Simulation summary

Task: estimate the B2GP-PLYP-D3(BJ)//ωB97X-D3(BJ) result for the gas-phase dissociative ionization e⁻ + GaH3(NHMe2) → GaH2(NHMe2) + H⁺ + 2 e⁻ (remark: not checked against measurements).
Answer: thermochemical threshold Eth(0 K) 17.08 eV

Q: What does ωB97M-V//ωB97X-D3(BJ) give for dissociative ionization of gaseous AlBr by electron impact to give Al + Br⁺ + 2 e⁻ (remark: not checked against measurements)?
A: The thermochemical threshold Eth(0 K) is 16.24 eV.

Task: estimate the ωB97M-V//ωB97X-D3(BJ) result for the gas-phase dissociative electron attachment e⁻ + MnMe(CO)4 → Mn(CO)4 + CH3⁻ (remark: not checked against measurements; a ground state's spin is unsure).
Answer: thermochemical threshold Eth(0 K) 2.29 eV

Q: What does ωB97M-V//ωB97X-D3(BJ) give for the gas-phase electron-impact dissociative ionization Se(SiH₃)Cl + e⁻ → Cl⁺ + Se(SiH₃) + 2e⁻ (remark: not checked against measurements)?
A: The thermochemical threshold Eth(0 K) is 15.51 eV.

Q: What does B2GP-PLYP-D3(BJ)//ωB97X-D3(BJ) give for the gas-phase dissociative ionization e⁻ + IrCp(PMe3) → Ir(PMe3) + Cp⁺ + 2 e⁻ (remark: not checked against measurements)?
A: The thermochemical threshold Eth(0 K) is 11.38 eV.

Task: estimate the r²SCAN-D4//ωB97X-D3(BJ) result for dissociative electron capture by Mo(SiH₃)F₅ in the gas phase giving MoF₅ + SiH₃⁻ (remark: not checked against measurements).
Answer: thermochemical threshold Eth(0 K) -0.23 eV

Task: estimate the CCSD(T)//ωB97X-D3(BJ) result for dissociative electron attachment to gas-phase ReF₂ yielding ReF⁻ + F (remark: not checked against measurements).
Answer: thermochemical threshold Eth(0 K) 4.01 eV

Task: estimate the CCSD(T)//ωB97X-D3(BJ) result for e + MoF(OH) → OH + MoF+ + 2e (dissociative ionization, gas phase) (remark: not checked against measurements).
Answer: thermochemical threshold Eth(0 K) 12.24 eV

Q: What does PBE0-D3(BJ)//ωB97X-D3(BJ) give for dissociative electron attachment to gas-phase RhO producing Rh⁻ and O (remark: not checked against measurements; an atom's spin-orbit lowering may be too small)?
A: The thermochemical threshold Eth(0 K) is 3.05 eV.

Q: What does CCSD(T)//ωB97X-D3(BJ) give for the gas-phase dissociative electron attachment e⁻ + InH2Et → InHEt + H⁻ (remark: not checked against measurements)?
A: The thermochemical threshold Eth(0 K) is 2.29 eV.

Q: What does ωB97M-V//ωB97X-D3(BJ) give for the gas-phase dissociative electron attachment e⁻ + AlMe2(NHMe) → AlMe2⁻ + NHMe (remark: not checked against measurements)?
A: The thermochemical threshold Eth(0 K) is 3.49 eV.

Q: What does PBE0-D3(BJ)//ωB97X-D3(BJ) give for the gas-phase ion-pair formation e⁻ + ZnEt → Zn⁺ + C2H5⁻ + e⁻ (remark: not checked against measurements)?
A: The thermochemical threshold Eth(0 K) is 10.16 eV.

Task: estimate the r²SCAN-D4//ωB97X-D3(BJ) result for the gas-phase dissociative electron attachment e⁻ + Si(iPr)Cl3 → SiCl3⁻ + iPr (remark: not checked against measurements).
Answer: thermochemical threshold Eth(0 K) 0.64 eV

Task: estimate the B2GP-PLYP-D3(BJ)//ωB97X-D3(BJ) result for dissociative electron attachment to gas-phase XeF₃ yielding F⁻ and XeF₂ (remark: not checked against measurements).
Answer: thermochemical threshold Eth(0 K) -3.37 eV

Q: What does B2GP-PLYP-D3(BJ)//ωB97X-D3(BJ) give for NO(g) + e⁻ → N(g) + O⁻(g) (remark: not checked against measurements)?
A: The thermochemical threshold Eth(0 K) is 5.00 eV.

Task: estimate the B2GP-PLYP-D3(BJ)//ωB97X-D3(BJ) result for the gas-phase dissociative electron attachment e⁻ + GaMeF → GaF + CH3⁻ (remark: not checked against measurements).
Answer: thermochemical threshold Eth(0 K) 0.75 eV

Q: What does B2GP-PLYP-D3(BJ)//ωB97X-D3(BJ) give for the gas-phase dissociative ionization e⁻ + CCl2I → CCl2 + I⁺ + 2 e⁻ (remark: not checked against measurements)?
A: The thermochemical threshold Eth(0 K) is 11.97 eV.

Q: What does CCSD(T)//ωB97X-D3(BJ) give for the gas-phase dissociative electron attachment e⁻ + Mo(O)MeCl → Mo(O)Me⁻ + Cl (remark: not checked against measurements; some of this molecule's thresholds have a large triples correction; a ground state's spin is unsure)?
A: The thermochemical threshold Eth(0 K) is 3.51 eV.

Q: What does ωB97M-V//ωB97X-D3(BJ) give for the gas-phase dissociative ionization e⁻ + NbCl4(SMe) → NbCl3(SMe)⁺ + Cl + 2 e⁻ (remark: not checked against measurements)?
A: The thermochemical threshold Eth(0 K) is 10.41 eV.

Task: estimate the ωB97M-V//ωB97X-D3(BJ) result for the gas-phase electron-impact dissociative ionization CuI₂ + e⁻ → I⁺ + CuI + 2e⁻ (remark: not checked against measurements; the double hybrid and the other functionals disagree).
Answer: thermochemical threshold Eth(0 K) 11.80 eV

Q: What does PBE0-D3(BJ)//ωB97X-D3(BJ) give for the electron-induced dipolar dissociation of gaseous AsFCl₂ into Cl⁻ and AsFCl⁺ (remark: not checked against measurements)?
A: The thermochemical threshold Eth(0 K) is 8.66 eV.

Q: What does PBE0-D3(BJ)//ωB97X-D3(BJ) give for the electron-induced dipolar dissociation of gaseous HfF₄(C₂H₄) into F⁻ and HfF₃(C₂H₄)⁺ (remark: not checked against measurements)?
A: The thermochemical threshold Eth(0 K) is 9.83 eV.

Task: estimate the r²SCAN-D4//ωB97X-D3(BJ) result for the gas-phase ion-pair formation e⁻ + SiClBrI2 → SiBrI2⁺ + Cl⁻ + e⁻ (remark: not checked against measurements).
Answer: thermochemical threshold Eth(0 K) 8.06 eV

Task: estimate the ωB97M-V//ωB97X-D3(BJ) result for dissociative electron attachment to gas-phase WF₄(NH₂) yielding WF₃(NH₂)⁻ + F (remark: not checked against measurements).
Answer: thermochemical threshold Eth(0 K) 3.82 eV